Computed values

matlockite-type SrFBr, under uniaxial strain of -3% in the [110] direction by r2SCAN => electron effective mass 0.53 m_0
GeSi$_{3}$ (C2, #5), -4.5% biaxial strain in (001), no Poisson relaxation by GFN1-xTB (tight binding) => E$_{strained}$ − E$_{unstrained}$ 58.18 meV atom⁻¹, ⟨σ$_{∥}$⟩ (tension positive) -9.648 GPa
Ag3Cu3Al2 (R-3m), -3.6% biaxial strain in the (0001) plane by PBE => calculated band gap 0.00 eV
Bi$_{3}$AlIn$_{2}$ (P3m1, #156) by MACE-MPA-0 (machine-learned potential) => incompressibility 34 GPa
GeSb2Te4, sheet by WC => calculated minimum direct band gap 0.540 eV
Fe$_{4}$PrAs$_{2}$ (P4$_{2}$/mnm, #136) by PBE => atomic volume 15.6 Å3/atom
AuNiO2 (P-4m2), +3.6% uniaxial strain along [110] by PBEsol => electronic density of states near the Fermi level (within about 0.2 eV) 0.653 states/eV per atom, E$_{strained}$ − E$_{unstrained}$ 2.249 meV atom⁻¹, stress along the uniaxial loading direction (positive for tension) 1.812 GPa
ZB GaAs by MACE-MPA-0 (machine-learned potential) => heat of formation -0.35 eV atom⁻¹; vs experiment: formation enthalpy -17 kcal/mol (298 K)
2H-AlN, +3% biaxial strain in (0001), no Poisson relaxation by PBEsol => average electronic part of the relative permittivity 4.692; vs experiment: unstrained AlN (P63mc): electronic permittivity 4.6
NiCoCaP$_{2}$ (I$\bar{4}$m2, #119) by PBEsol => crystallographic density D$_{x}$ 5.330 g/cc, ⟨d$_{NN}$⟩ 2.381 angstrom, a-axis length 3.830 angstrom, cell parameter along the c axis 9.329 angstrom, average distance from the P site to its 4 nearest neighbors 2.238 angstrom
In$_{2}$BSb$_{3}$ (P$\bar{3}$m1, #164) by PBEsol => crystallographic density D$_{x}$ 7.211 g/cc, ⟨d$_{NN}$⟩ 2.867 angstrom, a-axis length 3.451 angstrom, cell parameter along the c axis 13.53 angstrom, average distance from the B site to its 6 nearest neighbors 2.430 angstrom
WTi$_{3}$Ge$_{3}$Si$_{5}$ (P2, #3) by r2SCAN => heat of formation -0.35 eV atom⁻¹